First-principles data

When an In atom (bonded to 5 O; 3.51 Å from the defect) at interstitial H (charge -1; as H on metal; nearest metals Ga at 1.6 Å, Ga at 2.1 Å, Zn at 3.3 Å, In at 3.3 Å and Ga at 3.3 Å) in amorphous InGaZnO4 is calculated with HSE06 on r²SCAN geometries (remark: such values missed their lab check, which had only other elements; a learned potential made the glass; usually not the lowest form at this charge), the quadrupole coupling C_Q of ¹¹⁵In is 288 MHz.